First-principles data

At the HSE level, a neutral H interstitial in InGa2Al3Sb6 [Cm] (36-atom cell, from the pure elements) (remark: doubtful: it includes the strain energy of another functional's geometry) shows an E$_f$ of 1.79 eV.
According to LDA, the (001) surface of CoCu3Sn6 [P21/c] (13.7 Å film) (remark: doubtful: it includes the strain energy of another functional's geometry) has a surface formation energy of 1.11 J m⁻².
According to HSE, a (110) slab of YCuP (yttrium copper phosphide) [I4$_1$md] (t$_{film}$ = 4.1 Å) has an electronic density of states near the Fermi level (within about 0.2 eV) of 0.358 states/eV per atom.
According to HSE, a neutral At vacancy (site 2 of 3) in K4NaAt5 [R-3m] (30-atom cell) has a theoretical widest DOS gap near the Fermi level E$_F$ of 2.953 eV and a theoretical E$_{LUMO}$ − E$_{HOMO}$ of 0.000 eV.
According to GGA-PBEsol, BaMnCoP$_2$ (barium manganese cobalt phosphide) [I$\bar{4}$m2] has a c$_{33}$ of 118.5 GPa, a c$_{44}$ of 57.85 GPa, a Poisson's ratio from the Hill-averaged bulk and shear moduli of 0.241, a longitudinal wave speed c$_L$ in a polycrystal of 5.452 km/s, a polycrystalline transverse sound velocity of 3.186 km/s and a θ$_D$^el of 406.3 K.
At the PBEsol+D3(BJ) level, Sr$_3$Sn$_2$O$_7$ (strontium tin oxide) [Cmcm] (remark: doubtful: it includes the strain energy of another functional's geometry) shows a ΔE$_f$ of -2.58 eV atom⁻¹.
At the LDA level, a neutral Ge-on-Ni antisite (site 2 of 3) in Ru3Pd2Ni3Ge8 [Pm] (32-atom cell, from the pure elements) (remark: doubtful: it includes the strain energy of another functional's geometry) shows an E$_f$ of 1.95 eV.
According to HSE03, a (010) slab of CaLaCuTe$_3$ (calcium lanthanum copper telluride) [P2$_1$/m] (t$_{film}$ = 6.4 Å) has a theoretical VBM–CBM gap of 0.92 eV.
At the HSE level, Se substituting for O (site 1 of 2) in jimboite (B$_2$Mn$_3$O$_6$) (sublattice concentration 1/24) (remark: not the ground state) shows a theoretical widest DOS gap near the Fermi level E$_F$ of 3.105 eV, a theoretical E$_{LUMO}$ − E$_{HOMO}$ of 3.105 eV, a total magnetic moment per cell of 60 μB and a largest atomic spin magnetic moment of 4.473 μB.
At the r²SCAN+rVV10 level, a two-dimensional (2D) nanosheet of silicon ditelluride (SiTe$_2$) [P2$_1$/c] (layer count 1) shows a cleavage energy E$_{cl}$ of 0.25 J m⁻².
At the HISS level, a (110)-oriented slab of Ti$_4$IrCu intermetallic (~8 Å thick, outermost Cu replaced by Au) (remark: doubtful) shows an electron work function of 4.14 eV.
At the HSE level, a (100) slab of AgAsCaO$_4$ [I$\bar{4}$] (t$_{film}$ = 8.4 Å) shows a theoretical minimum direct band gap of 3.502 eV.
At the MS-PBEl level, a two-dimensional (2D) nanosheet of sodium zirconium chloride (Na$_2$ZrCl$_6$) [R$\bar{3}$] (2-layer-thick film) shows a theoretical VBM–CBM gap of 4.22 eV.
According to MACE-MPA-0 (machine-learned potential), the (11-20) surface of AgInTe2 [P3m1] (9.1 Å film) has a surface formation energy of 0.15 J m⁻².
According to HSE, a (010) slab of SrMg$_2$CrN$_4$ (strontium magnesium chromium nitride) [Pmn2$_1$] (t$_{film}$ = 11.2 Å) has a surface formation energy of 1.06 J m⁻².
At the HSE06+D3(BJ) level, a two-dimensional (2D) nanosheet of AcBrFI [R3m] (3-layer-thick film) shows an electron effective mass m* of 0.52 m0.
At the r²SCAN level, neutral Ir on the Bi site in IrBiO$_4$ (iridium bismuth oxide) [P$\bar{1}$] (supercell of 36 atoms) shows an electronic density of states near the Fermi level (within about 0.4 eV) of 0.511 states/eV per atom.
At the rev-vdW-DF2 level, the (111) surface of L12 TiAl3 [Pm-3m] (4.6 Å film) shows an electronic density of states near the Fermi level (within about 0.2 eV) of 0.907 states/eV per atom.
According to HSE, a (10$\bar{1}$0)-oriented slab of Sr$_2$Zn$_6$Ga$_3$ intermetallic (thickness: approx. 13 Å, indexing: ordered cell, substitution: Tl for outermost Ga) has an electronic density of states near the Fermi level (within about 0.2 eV) of 0.285 states/eV per atom.
At the OFR2 level, ordered Lu$_2$Zr$_{1.5}$Ti$_{0.5}$O$_7$ [R$\bar{3}$m] (remark: doubtful: it includes the strain energy of another functional's geometry) shows a ΔE$_f$ of -3.50 eV atom⁻¹.
At the r²SCAN+rVV10 level, a neutral missing S atom (next to 3 Mn) in Mn$_2$SnS$_6$ (manganese tin sulfide) [C2/m] (supercell of 27 atoms) shows an average nearest-neighbor outward relaxation at the defect site of 0.152 Å and a maximum displacement of a host atom from its unrelaxed position of 0.172 Å.
At the r²SCAN level, a (11$\bar{2}$0)-oriented slab of CaNiSi$_2$ (calcium nickel silicide) (thickness: approx. 8 Å, indexing: ordered cell, substitution: Sr for outermost Ca) shows an electron work function of 3.23 eV.
At the r²SCAN level, Y substituting for Ba in Ba$_2$Au$_3$SnSb$_4$ (barium gold tin antimonide) [C222] (sublattice concentration 1/6) shows a ΔE$_{sub}$ of 0.81 eV.
According to GGA-PBEsol, a neutral Hf self-interstitial in Hf$_3$GaN (hafnium gallium nitride) [Cmcm] (supercell of 30 atoms) has an electronic density of states near the Fermi level (within about 0.4 eV) of 0.488 states/eV per atom.